First-principles data

Si3Te2S [P-3m1] by HSE -> theoretical E_gap 0.00 eV